At the GGA-PBEsol level, In on the Ge site (In$_{Ge}$) in Ge3 Sc4 (I-43d, no. 220) (sublattice concentration 1/12) shows an energy of substitution of 1.59 eV.

According to r2SCAN+D3(BJ), S substituting for O (site 5 of 7) in LaTi3O7 (P21/m) (1 in 28) has an energy of substitution of 3.78 eV.

According to r²SCAN, Sc on the In site (Sc$_{In}$) (site 1 of 2) in Al1 In1 N2 (Pmm2, no. 25) (sublattice concentration 1/12) has an energy of substitution of -3.76 eV.

At the PET-OMat-S (machine-learned potential) level, Y on the Ba site (Y$_{Ba}$) in Ba1 Ga2 Pt1 (R-3m, no. 166) (sublattice concentration 1/8) shows an energy of substitution of 0.16 eV.

At the MACE-MPA-0 (machine-learned potential) level, In on the Hf site (In$_{Hf}$) (8-fold site) in Ge1 Hf3 O8 (I-42m, no. 121) (sublattice concentration 1/12) shows an energy of substitution of 7.45 eV.

According to r2SCAN+SOC, Sb on the Ge site (Sb$_{Ge}$) in Au3 Cu2 Ge1 (P4/mmm, no. 123) (sublattice concentration 1/4) (remark: doubtful) has an energy of substitution of 0.06 eV.

At the DFT-LDA level, Au on the Pt site (Au$_{Pt}$) (next to 8 Pt and 4 Zn) in Pd2 Pt5 Zn1 (I4/mmm, no. 139) (sublattice concentration 1/25) (remark: doubtful: it includes the strain energy of another functional's geometry) shows an energy of substitution of 0.54 eV.

According to r2SCAN+rVV10, Ge on the P site (Ge$_{P}$) in iron(II) diphosphate (C2/m, no. 12) (sublattice concentration 1/6) (remark: doubtful: the reference from which the result counts may be unsound) has an energy of substitution of 0.59 eV.

According to PET-OMAD-S (machine-learned potential), Cl on the C site (Cl$_{C}$) in C1 N3 Zr4 (P-1, no. 2) (sublattice concentration 1/4) has an energy of substitution of 1.43 eV.

According to r2SCAN+SOC, Tl substituting for In in ZnIn2 (Fm-3m) (1 in 16) has an energy of substitution of 0.31 eV.

At the r2SCAN+SOC level, Sr on the Y site (Sr$_{Y}$) in Ag1 La1 Y1 Zn1 (P4mm, no. 99) (sublattice concentration 1/8) (remark: doubtful: it includes the strain energy of another functional's geometry) shows an energy of substitution of 0.57 eV.

At the BEEF-vdW level, As on the Te site (As$_{Te}$) (site 4 of 5) in Cd2 Te5 Zn3 (R3m, no. 160) (sublattice concentration 1/20) (remark: doubtful: it includes the strain energy of another functional's geometry) shows an energy of substitution of 1.30 eV.

At the PET-OMat-S (machine-learned potential) level, Au on the Al site (Au$_{Al}$) in Al1 Co1 Mn2 (F-43m, no. 216) (sublattice concentration 1/8) shows an energy of substitution of 2.40 eV.

According to SevenNet-l3i5 (machine-learned potential), Au on the Al site (Au$_{Al}$) (next to 10 Al and 2 Mo) in Al5 Mo1 (C2/c, no. 15) (sublattice concentration 1/30) has an energy of substitution of -0.08 eV.

According to HSE, Si substituting for Al (site 2 of 2) in InAlO3 (R3) (1 in 8) (remark: doubtful: it includes the strain energy of another functional's geometry) has an energy of substitution of 2.64 eV.

According to SCAN+rVV10, La substituting for Ba in Ba2Pt4Ga3Sb (C222) (1 in 6) (remark: doubtful: it includes the strain energy of another functional's geometry) has an energy of substitution of -0.99 eV.

According to HSE, Sn on the Bi site (Sn$_{Bi}$) (site 2 of 2) in Bi2 O6 Sr1 Zr1 (R3, no. 146) (sublattice concentration 1/8) has an energy of substitution of 0.54 eV.

At the SevenNet-0+D3(BJ) (machine-learned potential) level, P on the Se site (P$_{Se}$) (site 1 of 3) in S7 Se3 Sn4 Zr1 (P3m1, no. 156) (sublattice concentration 1/9) shows an energy of substitution of 0.92 eV.

At the GGA-PBEsol level, In substituting for Al in Al2Se3 (I41md) (1 in 16) shows an energy of substitution of 0.84 eV.

At the HSE level, Se on the S site (Se$_{S}$) (site 3 of 3) in Cd1 Hg2 S3 (Cc, no. 9) (sublattice concentration 1/18) (remark: doubtful: it includes the strain energy of another functional's geometry) shows an energy of substitution of -0.06 eV.

At the r2SCAN+rVV10 level, Sb on the Sn site (Sb$_{Sn}$) (next to 3 S and 3 Se) in Nb1 S8 Se2 Sn4 (P-3m1, no. 164) (sublattice concentration 1/16) shows an energy of substitution of 1.07 eV.

At the MS0 level, Cu substituting for Zn (site 3 of 4) in MgZn2O3 (Amm2) (1 in 8) (remark: doubtful: it includes the strain energy of another functional's geometry) shows an energy of substitution of 1.64 eV.

According to TM, Cr substituting for Ta in double perovskite Sr2AlTaO6 (Fm-3m) (1 in 4) (remark: doubtful: it includes the strain energy of another functional's geometry) has an energy of substitution of 5.17 eV.

At the PET-OMat-S (machine-learned potential) level, Sn substituting for As in AlAs (P42/mnm) (1 in 16) shows an energy of substitution of 2.01 eV.